First-principles data

Li on Ga's site next to Sc on Ga's site in wurtzite GaN (P63mc) (charge 0, spin 1, about Cs symmetry, nucleus: Ga with 4 N at 1.93 to 1.94 Å, 1.94 Å from the atom with the most spin, mean of 2 alike) was studied in r2SCAN on HSE06 geometries (remark: the isotropic part lacks core polarization; in a test radical the isotropic part was over 25% off the all-electron value), where its isotropic hf interaction constant a of ⁶⁹Ga equals -51.9 MHz and its b(⁶⁹Ga) (axial hf term, A∥ = a + 2b) equals 0.86 MHz.